- monoclinic Cs2SiS3 [C2/m], -2.25% uniaxial strain along [010], other dimensions held: r²SCAN (remark: without LO-TO splitting) highest optical phonon frequency at Γ 584 1/cm